Simulation summary

When a substrate-free Hf₀.₅Zr₀.₅O₂ film 6 cation layers thick, cut parallel to the (111) plane of the monoclinic P21/c crystal (alternating Hf/Zr cation planes, unpassivated, 2 Y_Hf + 1 V_O per 49 Å² surface cell, dopants in the subsurface (second) cation layer) is calculated with one-shot HSE06 on r2SCAN+rVV10 orbitals and geometries (remark: the same calculation in r2SCAN+rVV10 missed its lab check), the dopant segregation energy E_seg referenced to the film's middle layers (negative when segregation is favoured) is -0.599 eV per Y.
We ran r2SCAN+rVV10 on a substrate-free HfO₂ film 6 cation layers thick, cut parallel to the (-111) plane of the monoclinic P21/c crystal (unpassivated slab, 2×1 in-plane supercell, 2 Y in place of Hf and 1 missing O per 87 Å², dopants in the second cation plane) (remark: this method missed its lab check; includes a move of the O vacancy to the surface) and found that its dopant segregation energy E_seg referenced to the film's middle layers (negative when segregation is favoured) is -0.313 eV per Y.